First-principles data

[r2SCAN ΔSCF on r2SCAN+rVV10 geometries] bare Ir(111), Ir atom (bonded to 5 C, and to 3 Ir of the surface) of intact adsorbed (1,3-cyclohexadiene)(methylcyclopentadienyl)iridium, coverage 0.98 per nm² (remark: not checked against measurements; partly dissociated, with a bond stretched by over 18%; less sure for a transition metal in a compound): core-level Ir 4f7/2 binding-energy shift (relative to Ir bonded to 9 C in gaseous Ir(MeCp)(chd), after adding the adsorbate-free surface's work function) = -0.21 eV, initial-state part of the Ir 4f7/2 shift (relative to Ir bonded to 9 C in gaseous Ir(MeCp)(chd), after adding the adsorbate-free surface's work function) = 2.37 eV, final-state (screening) part of the Ir 4f7/2 shift (relative to Ir bonded to 9 C in gaseous Ir(MeCp)(chd), after adding the adsorbate-free surface's work function) = -2.58 eV